Calculated properties

According to DFT-HSE06, a substitutional Fe impurity in diamond-cubic germanium [Fd-3m] (at the measured lattice, charge -2, spin 2, about D2d symmetry, nucleus: Ge with 1 Fe at 2.40 Å and 3 Ge at 2.44 to 2.45 Å, 2.4 Å from the atom with the most spin, mean of 4 alike) (remark: the isotropic part lacks core polarization) has a ⁷³Ge principal hyperfine coupling constant of smallest magnitude of -1.20 MHz, a ⁷³Ge A-tensor principal component (second largest in magnitude) of -1.64 MHz and a largest-magnitude principal value of the ⁷³Ge hyperfine tensor of -1.76 MHz.